DFT results

Task: estimate the harmonic transition-state theory on rev-vdW-DF2 result for the loss of one H atom from adsorbed CH₃CHC(O)CHC to the Ru(0001) surface, leaving CH₂CHC(O)CHC* and H* (remark: this method missed its lab check on barriers).
Answer: log10(k_f/s⁻¹) at 200 °C 9.4, log10(k_f/s⁻¹) at 300 °C 10.0, log10(k_f/s⁻¹) at 400 °C 10.5 and lg(k_rev/s⁻¹) at 300 °C, site-normalised, unit coverages 5.4

Task: estimate the harmonic transition-state theory on optB88-vdW//rev-vdW-DF2 result for the reaction COH* → CO* + H* on Rh(111) (remark: the same calculation in rev-vdW-DF2 missed its lab check on barriers).
Answer: log10(k_f/s⁻¹) at 200 °C 3.5, log10(k_f/s⁻¹) at 300 °C 5.1, log10(k_f/s⁻¹) at 400 °C 6.2 and lg(k_rev/s⁻¹) at 300 °C, site-normalised, unit coverages -2.0

Q: What does harmonic transition-state theory on optB88-vdW//rev-vdW-DF2 give for the reaction Zn(C2H5)2F* → Zn(C2H5)2* + F* on Mo(110) (remark: the same calculation in rev-vdW-DF2 missed its lab check on barriers; a bond is so stretched that an adsorbate may be little more than its pieces; the path may not begin at the reactant's pose; no saddle was found on the path)?
A: The log10(k_f/s⁻¹) at 200 °C is 12.9, the log10(k_f/s⁻¹) at 300 °C is 13.0 and the log10(k_f/s⁻¹) at 400 °C is 13.1.

Q: What does harmonic transition-state theory on optB88-vdW//rev-vdW-DF2 give for CH₂N(CH₂)NH₂* dissociation into CH₂NCH₂* and NH₂* on Ir(111) (remark: the same calculation in rev-vdW-DF2 missed its lab check on barriers)?
A: The log10(k_f/s⁻¹) at 200 °C is 4.6, the log10(k_f/s⁻¹) at 300 °C is 6.4, the log10(k_f/s⁻¹) at 400 °C is 7.7 and the lg(k_rev/s⁻¹) at 300 °C, site-normalised, unit coverages is 0.0.